{"compound": "B20 manganese silicide", "method": "r²SCAN", "magnetization M [μ_B/atom]": 1.01, "experimental value": "saturation moment per atom = 0.2 μB (below Curie temperature)"}
{"compound": "AcAt3", "space_group": "#176", "method": "GGA-PBEsol", "compression modulus [GPa]": 22}